Calculated properties

We ran r²SCAN+rVV10//rev-vdW-DF2 on Hf(N(CH3)2)2CpN adsorbed on Hf/N-terminated HfN(100) (remark: the same calculation in rev-vdW-DF2 missed its lab check) and found that its formation energy (reference phases: Hf(s), CH4(g), NH3(g), H2(g)) is 4.70 eV.

When the reaction HBr(g) → HBr(surface, split or whole) on HBr-covered Si(100), 6.8 molecules/nm² adsorbed on the clean p(2×2) buckled-dimer reconstruction (1.18 nm² supercell) is calculated with RPBE//r²SCAN+rVV10 (remark: r2SCAN+rVV10 missed its lab check on metals; a rebuilt layer, which a real surface needn't reach), the average reaction energy from zero to this coverage is -1.36 eV and the mean energy of reaction for raising the coverage from 5.1 per nm² to this value is -0.20 eV.